We ran PET-OMat-S (machine-learned potential) on hexagonal TaMoN₂ (space group P6₃/mmc, no. 194) and found that its lowest optical phonon at the zone centre (negative if imaginary) is 108.9 cm⁻¹.